At the MACE-MPA-0 (machine-learned potential) level, TaMo8 in I4/mmm (at 3 GPa) shows a volume per atom of 15.8 Å³ per atom. According to optB86b-vdW, orthorhombic Al2W in #63 (at 3 GPa) has a density of electronic states g(E) within roughly 0.2 eV on either side of the Fermi level of 0.263 states/eV per atom. At the PET-OMAD-S (machine-learned potential) level, Cd2Zn3S2Se3 in R3m (+1% biaxial strain in the (11-20) plane) shows a strain energy per atom of 1.561 meV per atom and a mean in-plane stress (negative in compression) of 1.061 GPa. According to PBEsol, La2RhSe in R-3m has a bulk modulus K of 73 GPa. According to GW (G0W0 from r²SCAN), tetragonal HfO8TiZr2 in #111 (+0.5% biaxial strain in the (100) plane) has a computed min. direct gap of 5.365 eV. At the rVV10 level, monoclinic Br6Ca2Pb in #12 shows an effective mass of electrons of 0.77 m₀. At the LDA level, rhombohedral Al2AsP in #160 shows a formation energy per atom of -0.53 eV atom⁻¹. According to PBEsol, orthorhombic Nb5V in #65 (at 7.5 GPa) has a min. optical phonon freq. at Γ (imag. as negative) of 120.6 cm⁻¹. According to r2SCAN, Sc2CS in R-3m has a formation energy per atom of -1.61 eV atom⁻¹. According to r2SCAN, Zn2SnSiSbP3 in P1 has a hole eff. mass (directional harmonic avg.) of 0.206 m₀, a maximum phonon frequency at Γ (simulation cell) of 447.7 cm⁻¹ and an alloy formation enthalpy from the I-4 parent compounds Zn2SnSiP4 and Zn2SnSiSb4 of 40.08 meV per atom. At the HISS+SOC level, tetragonal AgBaInMg2 in #107 shows a density of electronic states g(E) within roughly 0.2 eV on either side of the Fermi level of 0.695 states/eV per atom. At the PBEsol level, Cs2Na2OI2 in I4/mmm shows a G_VRH of 5.50 GPa, an isotropic Young's modulus in the Voigt–Reuss–Hill (VRH) scheme of 14.50 GPa, a stiffness matrix element C11 of 26.72 GPa, a stiffness matrix element C12 of 22.78 GPa, a stiffness matrix element C13 of 2.73 GPa and a stiffness matrix element C33 of 19.10 GPa.